Calculated properties

compound  space group  system  method  remark  segregation energy (on the site nearest the fault plane, negative if bound) [eV]  segregation energy (on the lowest site near the fault, negative if bound) [eV]
Au  Fm-3m  Os on Au's site at the coherent twin boundary on (111)  PBEsol on r²SCAN geometries  not checked against measurements; this method finds another magnetic state  0.088  0.065